First-principles data

At the r²SCAN level, BeSiAsP (I212121) shows a formation energy from the elements of -0.37 eV per atom. According to r²SCAN, LiGa3P2Se2 (P-4m2) has a formation energy from the elements of -0.78 eV per atom. According to r²SCAN, tetragonal CaLa2Bi2 (P4/mbm) has a formation energy from the elements of -1.08 eV per atom. At the r²SCAN level, Ti2SiC MAX phase shows a formation energy from the elements of -0.86 eV per atom. According to HSE06+D3, rhombohedral PbHfO3 (R-3) has a formation energy from the elements of -2.56 eV per atom. According to r²SCAN+rVV10, orthorhombic RbDy2Cl7 (Pnma) has a formation energy from the elements of -2.68 eV per atom. At the r²SCAN level, tetragonal Fe8Ga (I4/mmm) shows a formation energy from the elements of -0.04 eV per atom. According to r²SCAN0, Zn2Ge3O8 (P4332) has a formation energy from the elements of -1.83 eV per atom. According to r²SCAN, orthorhombic TmFeH4 (Cmcm) has a formation energy from the elements of -0.45 eV per atom. According to OFR2, D03 Fe3Ga has a formation energy from the elements of -0.07 eV per atom. According to HSEsol, tetragonal In2GeTe (I-42d) has a formation energy from the elements of -0.20 eV per atom. According to r²SCAN, tetragonal Ru8Rh (I4/mmm) has a formation energy from the elements of 0.10 eV per atom. According to HSE, monoclinic Sc3AsTe3 (P21/m) has a formation energy from the elements of -1.44 eV per atom. According to r²SCAN, rhombohedral Mn3Co4Ge (R-3m) has a formation energy from the elements of -0.20 eV per atom. According to r²SCAN+rVV10, AgCuZrTe3 (C2/m) has a formation energy from the elements of -0.59 eV per atom. At the r²SCAN level, hexagonal Ba4Zn3Ga5 (P-6m2) shows a formation energy from the elements of -0.42 eV per atom. At the r²SCAN level, orthorhombic Nd3FeO6 (Cmc21) shows a formation energy from the elements of -3.18 eV per atom. At the r²SCAN+rVV10 level, tetragonal Mg2HgZnTe4 (I-42m) shows a formation energy from the elements of -0.67 eV per atom. According to r²SCAN, monoclinic AgZnGaSe3 (Cm) has a formation energy from the elements of -0.62 eV per atom. According to r²SCAN+rVV10, BeSiSb2 (I-42d) has a formation energy from the elements of 0.04 eV per atom. According to rev-vdW-DF2, triclinic HgZrS2 (P-1) has a formation energy from the elements of -1.21 eV per atom. At the HSE level, Y2AlTe (Cmcm) shows a formation energy from the elements of -1.07 eV per atom. According to r²SCAN, trigonal Fe3GaSi2 (P-3m1) has a formation energy from the elements of -0.11 eV per atom. According to r²SCAN, inverse perovskite Pr3InN has a formation energy from the elements of -0.99 eV per atom.